DFT results

DFT-HSE06 run on Cu2Sb-type manganese aluminum germanide, arsenic substitutional on aluminum, substituted fraction x = 1/8 finished: density of states within about 0.4 eV of the Fermi level = 0.333 states/eV per atom, spin polarisation near the Fermi level = -26.04 %, net spin moment of the cell = 26.5 μB, largest spin moment on one atom = 3.608 μB
DFT-HSE06 run on Ti2ZnGa (space group P4/mmm), Li substituting for Ga, 1 in 8 finished: density of states within about 0.4 eV of the Fermi level = 0.641 states/eV per atom
DFT-PBEsol run on PRuSrZn (space group P4/nmm), neutral strontium vacancy, supercell of 32 atoms finished: density of states within about 0.4 eV of the Fermi level = 0.479 states/eV per atom
MS-PBEl run on ordered BaMg2In1.5Ga0.5 (space group C222), gold substitutional on indium (4-fold site), substituted fraction x = 1/9 finished: density of states within about 0.4 eV of the Fermi level = 0.568 states/eV per atom
DFT-PBEsol run on pyrochlore manganese pyroantimonate, neutral oxygen vacancy (4-fold site), supercell of 44 atoms (remark: not the ground state) finished: density of states within about 0.4 eV of the Fermi level = 0.102 states/eV per atom, spin polarisation near the Fermi level = -39.84 %, net spin moment of the cell = 40.02 μB, largest spin moment on one atom = 4.310 μB
MS-PBEl run on kotulskite (PdTe) (space group P63/mmc) finished: density of states within about 0.4 eV of the Fermi level = 0.489 states/eV per atom
vdW-DF-cx run on S2Sc4Ta (space group Cmcm) finished: density of states within about 0.4 eV of the Fermi level = 0.903 states/eV per atom
DFT-PBEsol run on Au3V (space group I4/mmm) finished: density of states within about 0.4 eV of the Fermi level = 0.869 states/eV per atom, largest spin moment on one atom = 2.192 μB
DFT-PBEsol run on Ti5Si3O (space group P63/mcm) finished: density of states within about 0.4 eV of the Fermi level = 0.539 states/eV per atom, shear modulus (Hill average) = 125.7 GPa, Young's modulus (Hill average) = 304.2 GPa, elastic constant C11 = 355.0 GPa, elastic constant C12 = 106.6 GPa, elastic constant C13 = 85.92 GPa
DFT-PBEsol run on ordered Zr3In0.5Al0.5 (space group Pm-3), neutral antisite aluminum on the indium sublattice, supercell of 32 atoms finished: density of states within about 0.4 eV of the Fermi level = 1.118 states/eV per atom
DFT-r2SCAN run on TiAl3Cu12 (space group Fmm2) finished: density of states within about 0.4 eV of the Fermi level = 0.294 states/eV per atom, energy of mixing from TiCu3 and AlCu3 in the Pmmn structure = 8.914 meV/atom
DFT-r2SCAN run on CGaMo2 MAX phase, lithium substitutional on molybdenum, substituted fraction x = 1/16 finished: density of states within about 0.4 eV of the Fermi level = 0.507 states/eV per atom
r²SCAN+rVV10 run on MgPdSi2Sr (space group I-4m2), cobalt substitutional on palladium, substituted fraction x = 1/5 finished: density of states within about 0.4 eV of the Fermi level = 0.355 states/eV per atom, spin polarisation near the Fermi level = -12.54 %, net spin moment of the cell = 1.592 μB, largest spin moment on one atom = 1.601 μB
N12 run on Ga4Y5 (space group C2/m) finished: density of states within about 0.4 eV of the Fermi level = 0.838 states/eV per atom
DFT-PBEsol run on MnPd3 (space group P63/mmc) finished: density of states within about 0.4 eV of the Fermi level = 1.054 states/eV per atom, spin polarisation near the Fermi level = 13.66 %, largest spin moment on one atom = 3.941 μB [measured: MnPd3 (tetragonal, I4/mmm): ordered moment 4.1 μB (for Mn, 77 K)]
DFT-r2SCAN run on La3Ni2N3P2 (space group I4/mmm) finished: density of states within about 0.4 eV of the Fermi level = 0.290 states/eV per atom
DFT-HSE06 run on Ge3Ti5 (space group P63/mcm), manganese substitutional on germanium, substituted fraction x = 1/12 finished: density of states within about 0.4 eV of the Fermi level = 0.466 states/eV per atom
DFT-HSE06 run on C3Sn2Zr5 (space group C2/m), nitrogen substitutional on carbon (site 2 of 2), substituted fraction x = 1/9 finished: density of states within about 0.4 eV of the Fermi level = 0.279 states/eV per atom
DFT-r2SCAN run on N2Ti4Zn (space group Cmcm), neutral antisite zinc on the titanium sublattice (14-fold site), supercell of 42 atoms finished: density of states within about 0.4 eV of the Fermi level = 0.453 states/eV per atom
r²SCAN+D3(BJ) run on Bi2Te3-type indium sesquitelluride, iodine substitutional on tellurium (6-fold site), substituted fraction x = 1/21 (remark: doubtful: the cells may differ in a second way, such as a distortion that only some of them made, so their differences needn't come from the stated change) finished: density of states within about 0.4 eV of the Fermi level = 0.163 states/eV per atom
HSE12s run on β-quicksilver, neutral native mercury interstitial, supercell of 32 atoms (remark: doubtful) finished: density of states within about 0.4 eV of the Fermi level = 0.241 states/eV per atom
SCAN run on HfCoGe (space group P4/nmm), Si substituting for Ge, 1 in 8 finished: density of states within about 0.4 eV of the Fermi level = 0.583 states/eV per atom
DFT-PBEsol run on Ba4Fe3O12Pb (space group Im-3m), strontium substitutional on barium, substituted fraction x = 1/8 finished: density of states within about 0.4 eV of the Fermi level = 0.260 states/eV per atom, net spin moment of the cell = 23.09 μB, largest spin moment on one atom = 2.914 μB
BEEF-vdW run on Sr2Ir2InSi (space group P4mm), Ba substituting for Sr (9-fold site), 1 in 8 finished: density of states within about 0.4 eV of the Fermi level = 0.494 states/eV per atom
DFT-PBEsol run on Ni6BSi2 (space group P31m), neutral Ni-on-Si antisite, 27-atom cell finished: density of states within about 0.4 eV of the Fermi level = 0.659 states/eV per atom
DFT-r2SCAN run on Ni2Si3Zr2 (space group P21/m), hafnium substitutional on zirconium (9-fold site), substituted fraction x = 1/8 finished: density of states within about 0.4 eV of the Fermi level = 0.426 states/eV per atom
DFT-r2SCAN run on AuZn2Zr (space group F-43m), nickel substitutional on zinc (next to 4 Au and 4 Zn), substituted fraction x = 1/16 finished: density of states within about 0.4 eV of the Fermi level = 0.275 states/eV per atom
WC run on LaCuO3 (space group R-3c) finished: density of states within about 0.4 eV of the Fermi level = 0.262 states/eV per atom
DFT-PBEsol run on Fe5Ni2PdPt2 (space group P4/mmm) finished: density of states within about 0.4 eV of the Fermi level = 0.817 states/eV per atom, spin polarisation near the Fermi level = -45.48 %, largest spin moment on one atom = 2.832 μB
DFT-r2SCAN run on Mo3Nb2Si10 (space group Fmmm) finished: density of states within about 0.4 eV of the Fermi level = 0.228 states/eV per atom
DFT (LDA) run on BiGaIn6 (space group P4/mmm), tin substitutional on indium (next to 4 Ga and 8 In), substituted fraction x = 1/24 finished: density of states within about 0.4 eV of the Fermi level = 0.458 states/eV per atom
TM run on AlCo3Zr2 (space group P63/mmc) (remark: doubtful: the average over energy may be far from the value at the Fermi level itself, and can even change the other way) finished: density of states within about 0.4 eV of the Fermi level = 0.931 states/eV per atom